First-principles data

Task: estimate the ωB97M-V/SMD//B3LYP-D4 result for the first transition state in the aqueous cleavage of the Si-O bond of SiH(SiH3)2-OH (a cluster model of silicon) by HF with H3O⁺ (3 further explicit waters, etchant at 1 mol/L, its parts already together, associative path; at this point: Si-F forms and 3 H transfers).
Answer: WBI(Si–O_leaving) 0.54, IAO-derived charge of the silicon center 0.64 e, IAO partial charge of the leaving oxygen atom -0.79 e and Si-F WBO (bond being formed) 0.18

Q: What does HSE06 on r2SCAN+rVV10 geometries give for wurtzite Ga0.75Sc0.25N with Lu on 16.7% of the cation sites (stress-free, one quasi-random Ga28Sc12Lu8N48 cell) (remark: this method missed its lab check)?
A: The calculated energy gap (counting any defect levels) is 3.49 eV.

Task: estimate the harmonic transition-state theory on RPBE//rev-vdW-DF2 result for the elementary step *Al(N(CH3)2)2Cl → *Al(N(CH3)2)Cl + *N(CH3)2 over the Al–Co-terminated CoAl (110) facet (remark: the barrier may be far too high, as the path may not begin at the reactant's lowest pose).
Answer: log10(k1/s⁻¹), forward step, T = 200 °C 3.8, log10(k1/s⁻¹), forward step, T = 300 °C 5.3, log10(k1/s⁻¹), forward step, T = 400 °C 6.3, log10 of the reverse reaction rate per site in s⁻¹ at unit coverages and 300 °C 5.1 and log10 of the reactive uptake coefficient per gas-surface collision at T = 300 °C -6.3

Task: estimate the r2SCAN result for S on C's site in C [Fd-3m] (charge +2) (remark: such values missed their lab check).
Answer: C 1s ΔBE (initial state, defective minus perfect crystal, 4-atom average at 1.7 Å from the defect center) 2.97 eV and C 1s ΔBE (initial state, defective minus perfect crystal, 11-atom average at 2.6 Å from the defect center) 1.99 eV

Q: What does r2SCAN on r2SCAN+rVV10 geometries give for a C atom (in CH3Cl2Si; bonded to 3 H and Si) of reacted SiMeCl3 (split into CH3Cl2Si (on Al and O) and Cl (on Al)) on bare α-Al2O3(0001) (coverage 0.73 per nm²) (remark: other products may be lower)?
A: The ground-state Bader charge of C is -0.89 e, the Bader atomic charge q(C) in the core-hole final state, hole charge counted is -1.49 e and the extra electrons in the adsorbate's Bader volumes with the core hole relative to the ground state (overestimate of charge transfer) is 0.11.

Q: What does HSE06 ΔSCF on r2SCAN+rVV10 geometries give for a Cl atom (bonded to Al of the surface) of reacted MoO2Cl2 (split into ClMoO2 (on Al and N) and Cl (on Al)) on pristine AlN (10-10) facet (θ = 1.08 nm⁻²) (remark: its lab check passed, but had no case like this; other products may be lower)?
A: The Cl 2p3/2 core-electron binding energy (CEBE) from the adsorbate-free substrate's vacuum level on a scale anchored to one measured line is 202.71 eV.

Task: estimate the transition-state theory on optB88-vdW//r2SCAN+rVV10 result for the reaction HfCp(NMe2)3 → Hf(C5H5)(NMe2)2* + NMe2* (HfCp(NMe2)3 = (cyclopentadienyl)tris(dimethylamido)hafnium) at a full inhibitor layer of CF3COOH (bound by CF3COOH → C2O2F3* + ½ H2; 6.3 per nm²), less one molecule per cell, on bare Ru(0001) (1.57 nm² cell, gas at 10 Pa) (remark: not checked against measurements; an unconfirmed saddle; the adsorbed precursor is ionized, so this holds only at about one per cell; the inhibitors move aside, over an unknown barrier; with estimated vibrations).
Answer: log10(k/s⁻¹) from the adsorbed state at 250 °C -10.2

Task: estimate the B2GP-PLYP-D3(BJ)//ωB97X-D3(BJ) result for the gas-phase dissociative electron attachment e⁻ + SiH3I → SiH2I + H⁻ (remark: not checked against measurements).
Answer: thermochemical threshold at 0 K 3.20 eV

Task: estimate the PBE0-D3(BJ) result for the gas-phase reaction MoF5(NMe2) → MoF5 + NMe2.
Answer: R(Mo-N_LG) in the reactant, LG = leaving group 1.912 angstrom, summed Wiberg-Mayer bond order to the departing ligand 1.12, relaxed force constant of the bond that breaks 390 N/m, net charge on the dissociating ligand in the undissociated reactant from Bader analysis -0.10 e and De (frozen fragment geometries) 302 kJ/mol

Q: What does r2SCAN+rVV10//rev-vdW-DF2 give for the reaction Mo(CH3C(CH2)(CH3)N)((CH3)3CN)(N(CH3)2)2* → Mo((CH3)3CN)(N(CH3)2)2* + CH3C(CH2)(CH3)N* on Mo(110) (remark: this method puts whole depositions too far uphill)?
A: The ΔrE for separately adsorbed species is -1.62 eV.

Task: estimate the PBEsol on HSE06 geometries result for As on Si's site next to a vacancy of C in 4H-SiC [P63mc] (4H polytype, charge 0, spin 1/2, on the hexagonal site of Si and the quasi-cubic site of C, about Cs symmetry, nucleus: C with 4 Si at 1.88 to 1.89 Å, 1.88 Å from the atom with the most spin).
Answer: isotropic ¹³C hyperfine coupling constant 30.3 MHz, ¹³C anisotropic hyperfine parameter b (A∥ = a + 2b) 3.73 MHz and spin density integrated over the atom's Voronoi cell 0.044 electrons

Task: estimate the r2SCAN+rVV10 result for H2S on GaN(0001) covered by Cl at three-quarters of a monolayer, counted per top Ga atom (molecular adsorbate, areal density 0.95 nm⁻²) (remark: not checked against measurements; the slab has an unscreened polarization field; a bond of the surface opens).
Answer: adsorbate binding energy Eb (more negative = stronger binding) -0.45 eV

Task: estimate the HSE06 result for the Ni_i defect in m-HfO2 (charge -1, spin 1/2, about C1 symmetry, nucleus: Hf with 7 O at 2.04 to 2.29 Å, 4.24 Å from the atom with the most spin) (remark: this charge is never the stable one).
Answer: spin density integrated over the atom's Voronoi cell 0.021 electrons, local s-channel spin population (PAW-sphere projection) 0.001 electrons, p contribution to the site's PAW-sphere spin magnetisation 0.001 electrons and atomic d spin population ρd (PAW sphere) 0.021 electrons

Task: estimate the B3LYP-D4/C-PCM with no outer waters result for [CoF3(OH)(H2O)2]⁻ in aqueous solution (six-coordinate octahedral, total spin 0) (remark: a species may have a lower form).
Answer: O–H bond length for the most positively charged H 0.974 angstrom, zero-point energy correction 184.6 kJ/mol and coordination number of cobalt 6

Task: estimate the r2SCAN-D4//PBE0-D3(BJ) result for the gas-phase reaction PdBr2 → PdBr + Br (remark: not checked against measurements; a ground state's spin is unsure).
Answer: BDE_298 213.9 kJ/mol

Q: What does optB88-vdW//r2SCAN+rVV10 give for a full inhibitor layer of butanethiol (bound by BuSH + OH* → C4H9S* + H2O) on hydroxylated rutile SnO2(110), with 4.7 terminal OH and 4.7 bridging OH per nm² (supercell area 1.29 nm², surface density 3.1 molecules per nm²) (remark: r2SCAN+rVV10 missed its lab check on layers' densities and losses; this layer may not form)?
A: The average energy change of the reaction per molecule is -0.35 eV and the ΔE_rxn for re-adsorbing the most weakly bound molecule is -0.29 eV.

Task: estimate the ωB97M-V//ωB97X-D3(BJ) result for gaseous ReI4⁺ (cation of: rhenium tetraiodide).
Answer: lowest-energy spin multiplicity 3

Q: What does CCSD(T)//ωB97X-D3(BJ) give for the gas-phase DEA channel TaF2(NH2) + e⁻ → TaF2 + NH2⁻ (remark: not checked against measurements; a ground state's spin is unsure)?
A: The thermochemical threshold at 0 K is 3.80 eV.

Q: What does r2SCAN give for an O atom (bonded to 2 In, 1 Ga and 1 Zn at 1.86 to 2.27 Å) in amorphous InGaZnO4 cooled from the melt at 3 K/ps (sample 4, generated by quenching, no defect introduced) (remark: such values missed their lab check; a learned potential made the glass)?
A: The ¹⁷O quadrupole coupling constant (C_Q) is -2.53 MHz and the asymmetry parameter of the nuclear quadrupole interaction is 0.78.

Task: estimate the ωB97M-V//ωB97X-D3(BJ) result for the gas-phase dissociation MgEt2⁻ → MgEt + C2H5⁻ (remark: not checked against measurements).
Answer: energy change on dissociation at 0 K 2.68 eV

Q: What does PBEsol + Landauer transport give for the Σ11 (113)[1-10] symmetric tilt grain boundary in CsCl-type IrAl (remark: the same calculation in r2SCAN missed its lab check on pure metals' clean boundaries)?
A: The AR is 7.77 fΩ m², the mean electron reflection probability is 71.9 % and the ballistic Landauer conductance per unit area is 0.09250 ×10¹⁵ S/m².

Task: estimate the PBEsol result for pseudomorphic Ru on bare Ta-terminated theta-TaN(0001) (remark: the same calculation in r2SCAN+rVV10 missed its lab check on wetting).
Answer: formation energy per atom of monolayer 1 relative to the unstrained bulk metal (negative = wetting) -0.30 eV, incremental formation energy per atom of layer 2 vs. unstrained bulk metal 0.69 eV, incremental formation energy per atom of layer 3 vs. unstrained bulk metal 0.33 eV, excess surface energy of the monolayer-covered substrate over the bare substrate, bulk-metal reference -0.64 J/m2 and Eb(1 ML) = (E_slab + N E_atom − EML/slab)/N 8.06 eV

Q: What does r2SCAN+rVV10 give for Ti-doped m-Hf0.5Zr0.5O2 (P21/c), 6.25 cat% Ti (epitaxial constraint: polar phase (111), biaxial strain 0%, orientation of lowest energy for this phase, 1 SQS, Hf15Zr15Ti2O64) (remark: the monoclinic phase is strongly distorted)?
A: The cell volume normalized per cation site is 34.98 Å3 and the mean biaxial stress (tension positive) is 2.8 GPa.

Task: estimate the RPBE//r2SCAN+rVV10 result for the reaction Ge (second layer) + Si (top layer) → Ge (top layer) + Si (second layer) (direct exchange between the top two layers; the two bonded atoms swap places directly, with no adatom or vacancy to help) on clean silicon (001) 2×1 surface under an equibiaxial in-plane strain of −1.5% (lateral cell area of 2.29 nm²) (remark: not checked against measurements; a bare dimer is flat rather than buckled in some state).
Answer: forward reaction barrier, Ea,fwd 1.29 eV and activation energy for the back reaction 1.53 eV

Task: estimate the harmonic transition-state theory on r2SCAN+rVV10//rev-vdW-DF2 result for CHCHCHCHC(a) → CHCHCHC(a) + CH(a), RhAl(110), Al/Rh termination (remark: the same calculation in rev-vdW-DF2 missed its lab check on barriers).
Answer: log10(k1/s⁻¹), forward step, T = 200 °C -3.4, log10(k1/s⁻¹), forward step, T = 300 °C -0.6, log10(k1/s⁻¹), forward step, T = 400 °C 1.4 and log10 of the reverse reaction rate per site in s⁻¹ at unit coverages and 300 °C 4.2

Task: estimate the transition-state theory with Eckart tunneling on PW6B95-D3(BJ)//ωB97X-D3(BJ) result for the ligand redistribution TaF5(g) + BCl3(g) → TaClF4(g) + BCl2F(g) (remark: not checked against measurements; overstated, as the saddle lies below the reactants).
Answer: base-10 logarithm of the limiting high-pressure rate constant k∞ in cm³ molecule⁻¹ s⁻¹ at 100 °C -11.4, base-10 logarithm of the limiting high-pressure rate constant k∞ in cm³ molecule⁻¹ s⁻¹ at 200 °C -12.1, base-10 logarithm of the limiting high-pressure rate constant k∞ in cm³ molecule⁻¹ s⁻¹ at 300 °C -12.5 and base-10 logarithm of the limiting high-pressure rate constant k∞ in cm³ molecule⁻¹ s⁻¹ at 400 °C -12.8

Q: What does r2SCAN on r2SCAN+rVV10 geometries give for an S atom (in C2H5S; bonded to C, and to 2 La of the surface; accepting an H bond from O) of the adsorbed product of the step OH* + EtSH → SEt* + H2O on hydroxylated hexagonal La2O3(0001) (10.0 OH/nm²) (θ = 0.83 nm⁻²) (remark: one of several forms of this termination; the surface is metastable, as it has a lower form; the product may have lower forms; a little less sure, as it converged slowly)?
A: The Bader atomic charge q(S) in the core-hole final state, hole charge counted is -0.34 e and the extra electrons in the adsorbate's Bader volumes with the core hole relative to the ground state (overestimate of charge transfer) is 0.23.

Task: estimate the PBEsol on HSE06 geometries result for the Ta_Si defect in β-N4Si3 (charge 0, spin 1/2, about Cs symmetry, nucleus: Ta with 5 N at 1.94 to 2.73 Å, part of the defect and with the most spin) (remark: transition-metal guests' couplings missed their lab check; the orbital term is left out, and may be large; the isotropic part lacks core polarization).
Answer: ¹⁸¹Ta anisotropic hyperfine parameter b (A∥ = a + 2b) 63.6 MHz

Q: What does ωB97M-V//ωB97X-D3(BJ) give for the gas-phase electron-impact dissociative ionization e + NbOCl2 → NbOCl⁺ + Cl + 2e (remark: not checked against measurements)?
A: The thermochemical threshold at 0 K is 12.71 eV.

Q: What does r2SCAN give for 1.56 at.% Te-substituted Si (Fd-3m, impurity density 7.7×10²⁰ cm⁻³) (regularly spaced neutral dopants, constrained to the pristine r2SCAN cell, no SO coupling) (remark: the same calculation in HSE06 missed its lab check)?
A: The optical effective mass of the undoped host in the rigid-band approximation at the same electron concentration is 0.369 m_0 and the unscreened plasma energy of the undoped host in the rigid-band approximation at the same electron concentration is 2.41 eV.

Q: What does BEEF-vdW on rev-vdW-DF2 geometries give for an ordered monolayer of the phosphonic acid C12H11O3P (R-PO(OH)2 → RPO3H* + H*, R = biphenyl-4-yl, H* on a surface anion) on bare (101)-oriented anatase TiO2 substrate (Γ = 5.17 molecules nm⁻², 2/cell) (remark: not checked against measurements; not every molecule is bonded to the surface; protons moved, so the layer isn't quite the equation's product)?
A: The energy of reaction per attached molecule starting from the unfunctionalised substrate and the gas (negative if downhill) is -0.98 eV.

Task: estimate the rev-vdW-DF2 result for the reaction CCCCC* → CCCC* + C* on Si-terminated NbSi2(10-12) (remark: the surface itself rearranges).
Answer: r‡(C–C), breaking bond 2.23 angstrom, TS imaginary mode frequency with a frozen slab (absolute value) 260 cm⁻¹, net Bader charge of the adsorbate at the transition state -5.46 e and zero-point energy correction to the forward activation energy -0.05 eV